A neutral vacancy on the Si sublattice in willemite-II Si₃N₄ (I-43d) (supercell size: 28 atoms, chemical potential limit: N-rich) was studied in PBE+D3 (remark: doubtful: it includes the strain energy of another functional's geometry), where its E_f equals 7.51 eV.
Within GGA-PBE, a neutral vacancy on the O sublattice (site 4 of 6) in orthorhombic Ga₄SnSiO₁₀ (Amm2) (48-atom simulation cell, with respect to the elemental phases) (remark: doubtful: it includes the strain energy of another functional's geometry) is found to have an E_f of 4.39 eV.
A neutral vacancy on the Zn sublattice (site 2 of 3) in trigonal BeZn₃S₃Se (P3m1) (32-atom simulation cell, with respect to the elemental phases) was studied in GGA-PBEsol, where its E_f equals 3.50 eV.
A neutral vacancy on the O sublattice (site 2 of 2) in orthorhombic PbSnO₃ (Cmcm) (30-atom simulation cell, with respect to the elemental phases) was studied in optB88-vdW (remark: doubtful: it includes the strain energy of another functional's geometry), where its E_f equals 4.09 eV.
A neutral Pt-on-Si antisite in Pt2Pd2GeSi (Pmmm) (24-atom cell, from the pure elements) was studied in GGA-PBEsol, where its E_f equals 3.49 eV.
Within SevenNet-l3i5+D3(BJ) (machine-learned potential), a neutral vacancy on the O sublattice (next to 1 Al and 1 As) in orthorhombic Al₂AsPO₈ (P222) (24-atom simulation cell, with respect to the elemental phases) is found to have an E_f of 0.39 eV.
Within MACE-MPA-0+D3(BJ) (machine-learned potential), a neutral vacancy on the O sublattice (site 2 of 6) in tetragonal Pb₃ZrTi₂O₉ (P4mm) (30-atom simulation cell, with respect to the elemental phases) is found to have an E_f of 4.85 eV.
A neutral C vacancy (site 3 of 4) in TiSi3C4 (P3m1) (32-atom cell, from the pure elements) was studied in GGA-PBEsol, where its E_f equals 3.28 eV.